* adsorbate-free Mo(110), surface Mo atom (bonded to 10 Mo, and to O and S of the adsorbate; 0.1 Å above the adsorbate-free surface's top heavy atom; one of 2 alike) beside reacted SO2 (split into 2 × O (on Mo) and S (on Mo)), areal coverage of 0.89 per square nanometer: r2SCAN+rVV10 (remark: other products may be lower) min. Mo-Mo bond distance 2.65 Å, longest Mo–Mo bond length 3.34 Å, r(Mo_surf–O_ads) 2.06 Å, r(Mo_surf–S_ads) 2.42 Å